With r²SCAN, we obtain for orthorhombic lithium orthoniobate (Cmcm, no. 63) a total magnetic moment per atom of 0.00 μ_B/atom.
With GGA-PBE, we obtain for tetragonal CrCoAsO6 (P42nm, no. 102) a total magnetic moment per atom of 0.22 μ_B/atom.
With r²SCAN, we obtain for rhombohedral TlK2SbI6 (R3, no. 146) a total magnetic moment per atom of 0.00 μ_B/atom.
With r²SCAN, we obtain for tetragonal Gd-Co-Ru-Ga compound Gd2Co2Ru3Ga9 (I4/mmm, no. 139) a total magnetic moment per atom of 0.00 μ_B/atom.